DFT results

When a neutral copper vacancy (site 2 of 3) in La4Cu3Bi8 in P-4m2 (30-atom cell) is calculated with DFT (r2SCAN), the average outward relaxation of the first-neighbor shell around the defect is -0.061 Å and the max. displacement of host atoms is 0.081 Å.
We ran DFT-PBEsol on a neutral P vacancy (4-fold site) in LiAuP2 in Cc (32-atom cell) and found that its average outward relaxation of the first-neighbor shell around the defect is -0.259 Å and its max. displacement of host atoms is 1.076 Å.
When a neutral tin vacancy (next to 4 Ge) in SnGe4Si in Pm (24-atom cell) is calculated with DFT (r2SCAN), the average outward relaxation of the first-neighbor shell around the defect is -0.170 Å and the max. displacement of host atoms is 0.574 Å.
We ran DFT (r2SCAN) on a neutral aluminum vacancy (site 1 of 2) in In2Al2N3P in P3m1 (32-atom cell) and found that its average outward relaxation of the first-neighbor shell around the defect is 0.251 Å and its max. displacement of host atoms is 0.473 Å.
We ran DFT (r2SCAN) on a neutral aluminum vacancy in V5Al2C3 in R-3m (40-atom cell) and found that its average outward relaxation of the first-neighbor shell around the defect is -0.006 Å and its max. displacement of host atoms is 0.072 Å.
We ran DFT (r2SCAN) on a neutral platinum-on-molybdenum antisite (site 1 of 4) in Mo9Pt2Ag in P2/m (24-atom cell) and found that its average outward relaxation of the first-neighbor shell around the defect is 0.001 Å and its max. displacement of host atoms is 0.056 Å.
We ran r2SCAN+rVV10 on a neutral sulfur vacancy (site 2 of 3) in FeTa2S6 in C2/m (27-atom cell) and found that its average outward relaxation of the first-neighbor shell around the defect is 0.086 Å and its max. displacement of host atoms is 1.341 Å.
When a neutral zirconium-on-germanium antisite (next to 6 Hf) in HfZrCGe in P-6m2 (32-atom cell) is calculated with DFT (r2SCAN), the average outward relaxation of the first-neighbor shell around the defect is 0.065 Å and the max. displacement of host atoms is 0.082 Å.
We ran DFT (r2SCAN) on a neutral lithium-on-cadmium antisite (site 3 of 3) in RbLiCd3O4 in Cm (27-atom cell) and found that its average outward relaxation of the first-neighbor shell around the defect is -0.050 Å and its max. displacement of host atoms is 0.252 Å.
We ran r2SCAN+D3(BJ) on a neutral sulfur-on-selenium antisite (site 1 of 3) in ordered InSe0.75S0.25 in Imm2 (32-atom cell) and found that its average outward relaxation of the first-neighbor shell around the defect is -0.032 Å and its max. displacement of host atoms is 0.047 Å.
We ran DFT (r2SCAN) on a neutral Ni vacancy (12-fold site) in Ni2Ge in P-62m (27-atom cell) and found that its average outward relaxation of the first-neighbor shell around the defect is -0.042 Å and its max. displacement of host atoms is 0.117 Å.
When a neutral nickel vacancy in RuNi4 in I4/m (30-atom cell) is calculated with DFT (r2SCAN), the average outward relaxation of the first-neighbor shell around the defect is -0.032 Å and the max. displacement of host atoms is 0.048 Å.
When a neutral barium vacancy (next to 3 Ag and 4 Ga) in Ba4Ag3Ga in Pmm2 (32-atom cell) is calculated with DFT (r2SCAN), the average outward relaxation of the first-neighbor shell around the defect is 0.035 Å and the max. displacement of host atoms is 0.223 Å.
We ran DFT (r2SCAN) on a neutral scandium vacancy (site 2 of 2) in Sc8GeAs5 in I-4 (28-atom cell) and found that its average outward relaxation of the first-neighbor shell around the defect is -0.029 Å and its max. displacement of host atoms is 0.277 Å.
We ran DFT (r2SCAN) on a neutral rubidium vacancy in Rb2SnSb2 in Ibam (30-atom cell) and found that its average outward relaxation of the first-neighbor shell around the defect is 0.009 Å and its max. displacement of host atoms is 0.271 Å.
When a neutral selenium vacancy (site 5 of 5) in Cs2PSe5 in P-1 (32-atom cell) is calculated with DFT (r2SCAN), the average outward relaxation of the first-neighbor shell around the defect is -0.765 Å and the max. displacement of host atoms is 1.388 Å.
When a neutral palladium vacancy (next to 4 Mn and 8 Pd) in MnCoPd6 in P4/mmm (32-atom cell) is calculated with DFT (r2SCAN), the average outward relaxation of the first-neighbor shell around the defect is -0.039 Å and the max. displacement of host atoms is 0.040 Å.
When a neutral gold-on-zinc antisite (site 2 of 3) in Ni4AuZn3 in Pmma (32-atom cell) is calculated with DFT (r2SCAN), the average outward relaxation of the first-neighbor shell around the defect is 0.049 Å and the max. displacement of host atoms is 0.124 Å.
When a neutral germanium-on-palladium antisite (site 2 of 3) in Sr2Pd4Ge3Si in P-4m2 (30-atom cell) is calculated with DFT (r2SCAN), the average outward relaxation of the first-neighbor shell around the defect is 0.050 Å and the max. displacement of host atoms is 0.073 Å.
When a neutral iron vacancy in huntite-type LaFe3B4O12 (40-atom cell) is calculated with DFT (r2SCAN) (remark: not the ground state), the average outward relaxation of the first-neighbor shell around the defect is 0.199 Å and the max. displacement of host atoms is 0.344 Å.
When a neutral N vacancy (site 5 of 7) in ScGa3Al3N7 in Cm (42-atom cell) is calculated with DFT (r2SCAN), the average outward relaxation of the first-neighbor shell around the defect is -0.092 Å and the max. displacement of host atoms is 0.158 Å.
We ran DFT-PBEsol on a neutral plutonium vacancy in PuPt in Cmcm (24-atom cell) and found that its average outward relaxation of the first-neighbor shell around the defect is 0.049 Å and its max. displacement of host atoms is 0.135 Å.
When a neutral niobium-on-molybdenum antisite (site 2 of 5) in NbWMo14 in P4/mmm (32-atom cell) is calculated with DFT (r2SCAN), the average outward relaxation of the first-neighbor shell around the defect is 0.020 Å and the max. displacement of host atoms is 0.020 Å.
When a neutral scandium vacancy (next to 3 As and 3 S) in Sc6As3SeS2 in C2/m (36-atom cell) is calculated with DFT (r2SCAN), the average outward relaxation of the first-neighbor shell around the defect is 0.031 Å and the max. displacement of host atoms is 0.089 Å.